Computed values

At the r²SCAN molecular dynamics level, a primary Si recoil in silicon nitride (Si3N4) (β-Si3N4 structure, PKA coordinated by 4 N, 182-atom supercell, 0 K, recoil direction ~3° from [0001] and 31° from the direction to a bonded neighbor, impact parameter 0.1 Å with the Si atom 2.9 Å ahead, single trajectory at a PKA energy of 106 eV) shows a residual misplaced atom count (interstitial, shifted or anti-site) of 6, a number of same-species replacements of 1 and a distance between the initial and final positions of the primary knock-on atom (PKA) of 0.2 Å.